Simulation summary

trigonal MoZr2HfN4 in P3m1, substitutional titanium impurity at the hafnium site (Ti(Hf)), 1 of 4 replaced
functional: r2SCAN+SOC
remark: doubtful: it includes the strain energy of another functional's geometry
substitution energy E_sub: -0.06 eV